Computed values

Formula & Symmetry & Case & Functional & Remark & Result \\
\hline
oxygen as an interstitial impurity at the asymmetric 35.4° Σ27 boundary (1 -4 1)∥(-11 -4 5) of bcc molybdenum & - & position 46 in the MLIP stability order of 87 sites (most stable = 1), coverage of 0.79 solute atoms per nm² & RPBE & not checked against measurements; the solute changed the boundary's structure & E_seg relative to the most stable site in bulk Mo (negative if bound) -1.62 eV \\
a-SiO2 with an OH site density of 4.1 sites/nm² & - & reaction O-H* + Hf(OiPr)4 → O-Hf(OiPr)3* + iPrOH (Hf(OiPr)4 = tetraisopropoxohafnium) at a full inhibitor layer of (dimethylamino)trimethylsilane (bound by SiMe3(NMe2) + H* → SiC3H9* + C2H7N; 2.8 per nm²), less one molecule per cell,, 1.45 nm² supercell, gas pressure 10 Pa & transition-state theory on ωB97M-V//r²SCAN+rVV10 & not checked against measurements; crowded by its periodic images; from a constrained structure, not a true saddle; one patch of a glass that a learned potential made; the slab has a lower form; with estimated vibrations & log10(net TOF / s⁻¹) at 150 °C, without competing reactions 4.1; log10(net TOF / s⁻¹) at 250 °C, without competing reactions 3.1; log10(net TOF / s⁻¹) at 350 °C, without competing reactions 1.9 \\
SiCl4 adsorbed on Cl-terminated Ge(111), with one Cl on each top Ge atom & - & 0.80 intact molecules per nm² & r²SCAN+rVV10 & not checked against measurements & adsorption energy E_ads (negative = exothermic) -0.29 eV \\
hydroxylated monoclinic ZrO2(001), with 7.5 bridging OH per nm² & - & reaction O-H* + Hf(NEtMe)4 → O-Hf(NEtMe)3* + HNEtMe (first ligand exchange), 1.07 nm² cell & HSE06-D3(BJ)//r²SCAN+rVV10 & not checked against measurements & binding energy of the reactant to the surface (negative if bound) -2.48 eV; energy of reaction ΔE_r (reactants and products both separated) -1.81 eV; reaction energy from separated reactants to separated products at the most favorable site found -2.92 eV; energy change on going from infinitely separated reactants to surface-bound products, before any desorb -2.69 eV; volatile by-product desorption energy 0.87 eV \\
Cl on the Si site at the (113) twin boundary in C54 TiSi2 & - & A = 0.72 nm² per solute, unit cell set with c > b > a & RPBE & not checked against measurements & ΔE_seg for the lowest-energy segregation site, bulk TiSi2 substitutional reference (negative = attractive) -0.90 eV \\
TiN (titanium nitride) & Fm-3m, cubic & F diffusing interstitially, highest-lying saddle configuration for diffusion in 3D, fluorine neighboured by 4 Ti and 2 N, host nitrogen dislodged from lattice sites & r²SCAN & - & minimum F-Ti distance 1.87 Å; minimum F-N distance 1.95 Å; distance from F to the nearest ideal N lattice site (vacant) 1.17 Å; jump length λ of the fluorine atom 2.12 Å \\
InGaZnO4 (amorphous, OH coverage 6.9 nm⁻²) & - & reaction O-H* + SiCl4 → O-SiCl3* + HCl (first ligand exchange), simulation cell of area 1.16 nm² & r²SCAN+rVV10 & one patch of a glass that a learned potential made & TS bond length of the new H-Cl bond 1.91 Å; TS bond length of the new Si-O bond 1.69 Å; TS bond length of the scissile O-H bond 1.02 Å; TS bond length of the scissile Si-Cl bond 2.66 Å \\
adlayer of acac on Al-terminated RuAl(100) & - & 1.61 nm² cell, acac: acetylacetonate & r²SCAN+rVV10//rev-vdW-DF2 & not checked against measurements & ΔE_f per adsorbate at θ = 0.6 nm⁻² (ref. CH4(g), H2O(g), H2(g)) 3.67 eV; ΔE_f per adsorbate at θ = 2.5 nm⁻² (ref. CH4(g), H2O(g), H2(g)) 3.41 eV; ΔE_f per adsorbate at θ = 3.1 nm⁻² (ref. CH4(g), H2O(g), H2(g)) 3.49 eV; ΔE_f per adsorbate at θ = 3.7 nm⁻² (ref. CH4(g), H2O(g), H2(g)) 3.78 eV; ΔE_f per adsorbate at θ = 5.0 nm⁻² (ref. CH4(g), H2O(g), H2(g)) 4.48 eV \\